Calculations on Ca6Sn13Te20 [P4/mmm, No. 123] with r2SCAN+rVV10 yield an atomic volume of 32.2 Å³ per atom.

With a hydrogen-like model (on r2SCAN+rVV10's band mass), we obtain for interstitial H in CuBTe2 [I-42d] (remark: a hydrogen-like estimate) an acceptor level above the VBM of 0.03 eV and a deepest defect level measured from the nearest band edge of 0.03 eV.

With r2SCAN, we obtain for Na2AuB5O9 [P212121, No. 19] an enthalpy of formation of -2.26 eV/atom.

Calculations on a neutral Pt vacancy defect in HfPt7 [Fm-3m, No. 225] with r2SCAN with the RPA's correction yield a RPA-corrected platinum vacancy formation energy of 1.42 eV.

Calculations on LaRu2SbN [Cmcm, No. 63] with r2SCAN yield an atomic volume of 18.0 Å³ per atom.

Calculations on Ba2YInO3 [P4/nmm, No. 129] with r2SCAN yield a calculated Eg of 0.00 eV.

Calculations on NaHfTa4Bi [P4/nmm] with r2SCAN+rVV10 yield an atomic volume of 21.7 Å³ per atom.

With r2SCAN, we obtain for Sr7ZnIr16O48 [Cm] a density ρ of 7.52 g/cm^3, a signed distance to the hull of all other phases (positive above) of 43 meV atom⁻¹, a crystal binding energy relative to isolated atoms of 4.99 eV/atom and a total density of states (TDOS) at EF of 0.00 per eV per atom.